{"compound": "O vacancy near the amorphous Al2O3/amorphous SiO2 interface", "system": "1.2 Å into the amorphous Al2O3 from interface 1", "method": "HSE06", "remark": "one site in one model; a metastable level; this method missed its lab check", "thermodynamic charge-state transition energy (+1/0) measured from the valence band top of amorphous Al2O3 [eV]": 3.41}